We ran r²SCAN+rVV10 on initially bare CoSi2(111), ending in a Si-Co-Si trilayer, after adsorbing 3.6 H per nm² (surface unit cell of 1.10 nm²) (remark: from a provisional projection) and found that its mean H-Co ICOHP (added H bonded to 1 Co and 1 Si) is -1.65 eV, its mean H-Co bond order ICOBI (added H bonded to 1 Co and 1 Si) is 0.24, its mean H-Si ICOHP (added H bonded to 1 Co and 1 Si) is -3.73 eV and its mean H-Si bond order ICOBI (added H bonded to 1 Co and 1 Si) is 0.48.